Calculated properties

r2SCAN meta-GGA predicts that the (001) B1 niobium carbide surface (13.4 Å thick layer) has a density of states within about 0.2 eV of the Fermi level of 0.326 states/eV per atom. DFT (PBEsol) gives the (111) cubic Al2 Ti1 surface (space group Fm3̄m, cubic) (10.7 Å thick layer) (remark: doubtful: the cells may differ in a second way, such as a distortion that only some of them made, so their differences needn't come from the stated change) a density of states within about 0.2 eV of the Fermi level of 1.065 states/eV per atom. DFT (PBEsol) predicts that the (110) orthorhombic Al1 Cu1 In1 surface (space group Fmmm, orthorhombic) (4.4 Å thick layer) has a density of states within about 0.2 eV of the Fermi level of 0.468 states/eV per atom. r2SCAN meta-GGA gives hexagonal Au1 Cu1 Sn2 (space group P6̄m2, hexagonal) a density of states within about 0.2 eV of the Fermi level of 0.322 states/eV per atom. DFT (PBEsol) gives the (100) surface of TiSe (space group Pnma) (9.6 Å film) a density of states within about 0.2 eV of the Fermi level of 0.791 states/eV per atom. DFT (PBEsol) gives the (112̄0) trigonal Ag1 Al1 Co1 surface (space group P3m1, trigonal) (5.6 Å thick layer) a density of states within about 0.2 eV of the Fermi level of 0.964 states/eV per atom, a spin polarisation near the Fermi level of -59.30 % and a largest spin moment on one atom of 1.556 μB. WC predicts that tetragonal Co1 Hf1 Ni1 Si2 (space group I4̄m2, tetragonal) has a density of states within about 0.2 eV of the Fermi level of 0.747 states/eV per atom and a largest spin moment on one atom of 0.002 μB. AM05 predicts that the (010) orthorhombic tungsten diphosphide surface (22.3 Å thick layer) has a density of states within about 0.2 eV of the Fermi level of 0.301 states/eV per atom. DFT (PBE) predicts that MoSi2-type Ti2Zn (space group I4/mmm) has a density of states within about 0.2 eV of the Fermi level of 0.982 states/eV per atom and a mean Fermi velocity of 2.757 10⁵ m/s. DFT (PBE) gives L12 TiZn₃ (space group Pm3̄m, cubic) a density of states within about 0.2 eV of the Fermi level of 0.771 states/eV per atom and a mean Fermi velocity of 3.598 10⁵ m/s. PBE+SOC gives tetragonal As2 Sc1 Y1 (space group P4/mmm, tetragonal) a density of states within about 0.2 eV of the Fermi level of 0.116 states/eV per atom. r²SCAN+D3(BJ) predicts that a nanosheet of 1T-titanium diselenide (space group P3̄m1, trigonal) (1L) has a density of states within about 0.2 eV of the Fermi level of 0.267 states/eV per atom. DFT-LDA gives C54-titanium disilicide a density of states within about 0.2 eV of the Fermi level of 0.363 states/eV per atom. DFT-LDA gives monoclinic Mo1 Nb2 W2 (space group C2/m, monoclinic) a density of states within about 0.2 eV of the Fermi level of 0.507 states/eV per atom. vdW-DF-cx predicts that monoclinic Al4 Ni3 (space group C2/m, monoclinic) has a density of states within about 0.2 eV of the Fermi level of 0.489 states/eV per atom. DFT (PBEsol) predicts that the (112̄0) hexagonal Al6 La1 Y1 surface (space group P6̄m2, hexagonal) (12.9 Å thick layer) has a density of states within about 0.2 eV of the Fermi level of 0.483 states/eV per atom. DFT (PBEsol) gives the (100) tetragonal La1 Ni2 Si1 Sn1 surface (space group I4mm, tetragonal) (6.4 Å thick layer) a density of states within about 0.2 eV of the Fermi level of 0.798 states/eV per atom. DFT (PBE) gives the (11-20) surface of ZrN (space group P63/mmc) (11.1 Å film) a density of states within about 0.2 eV of the Fermi level of 0.558 states/eV per atom. DFT (PBE) gives the (101) surface of AgAu (space group P4/mmm) (7.0 Å film) a density of states within about 0.2 eV of the Fermi level of 0.268 states/eV per atom. DFT (PBE) gives tetragonal In1 Ni2 Zr2 (space group P4/mbm, tetragonal) a density of states within about 0.2 eV of the Fermi level of 0.664 states/eV per atom. DFT-LDA predicts that the (010) orthorhombic B2 Co1 Ni1 surface (space group Amm2, orthorhombic) (7.3 Å thick layer) has a density of states within about 0.2 eV of the Fermi level of 0.604 states/eV per atom. DFT-LDA gives the (001) surface of CuS2 (space group Pa-3) (5.7 Å film) a density of states within about 0.2 eV of the Fermi level of 0.831 states/eV per atom. DFT-LDA predicts that the (110) L10 NiZn surface (space group P4/mmm, tetragonal) (7.7 Å thick layer) (remark: doubtful) has a density of states within about 0.2 eV of the Fermi level of 0.443 states/eV per atom. DFT (PBEsol) predicts that the (112̄0) rhombohedral Co1 Ni1 Si4 surface (space group R3̄m, rhombohedral) (5.7 Å thick layer) has a density of states within about 0.2 eV of the Fermi level of 0.573 states/eV per atom.